Calculated properties

[r²SCAN+rVV10] I4/mmm TiAl3(101) on I4/mcm Zr2Si(211) (remark: the work of separation and contact potential missed their lab checks): contact potential difference Φ(TiAl3) − Φ(Zr2Si) = 0.17 eV
[HSE06] reidite (ZrSiO4) (space group I41/a), Si vacancy (remark: further charges may be stable): (2+/3+) defect level above the top of the valence band = 0.29 eV, (0/2+) defect level above the top of the valence band = 1.64 eV, (0/2+) defect level below the bottom of the conduction band = 4.34 eV
[r²SCAN+U] MnRuO4 (manganese ruthenium oxide) (space group I41md): E above hull = 7 meV per atom
[r²SCAN + SOC] Nb2Fe3Ge (space group R-3m): magnetocrystalline anisotropy constant = 0.62 MJ/m³, MAE = 0.11 meV per magnetic atom
[r2SCAN] intermetallic ScPd2Au (space group P4/mmm): Vzz(Au) = -12.3 ×10²¹ V/m², EFG asymmetry (Au) = 0.00, magnitude of the Au quadrupole coupling constant = 162 MHz, highest ν_NQR(Au) = 81.1 MHz
[r²SCAN with HSE06 band edges] Ca4Si2O7F2 (space group P21/c), S on F's site, site 4e at 0.43 0.51 0.6, in the growth that favours it most: defect formation energy of the +2 charge state for EF at the valence band edge = -0.72 eV
[r²SCAN + SOC] intermetallic NiRu2Pt2 (space group I4/mmm): orbital moment per Pt atom (M ∥ c) = 0.040 μB, Ni orbital magnetic moment (spin quantization axis along [110]) = 0.033 μB, Pt orbital magnetic moment (spin quantization axis along [110]) = 0.047 μB
[r2SCAN] Au1 C2 Hf4 N1 (space group R-3m), Mössbauer hyperfine parameters of 197Au: ΔEQ(Au) = -4.84 mm/s, Vzz(Au) = -45.6 ×10²¹ V/m², EFG asymmetry (Au) = 0.00